compound & symmetry & theory & mean distance from the Au site to its 4 nearest neighbours [Å] \\
\hline
Ba2WAuO6 & C2/m & DFT (r2SCAN) & 2.136 \\